First-principles data

Calculations on NbSI in F-43m with r2SCAN+rVV10 yield a density of 5.44 g/cm³, an energy above competing phases of 10 meV/atom and a cohesive energy of 4.81 eV/atom.
With DFT-PBE, we obtain for Mo2SiS in P-6m2 a density of 7.09 g/cm³, an energy above competing phases of 211 meV/atom, a cohesive energy of 5.44 eV/atom and a states at Fermi level of 0.45 per eV per atom.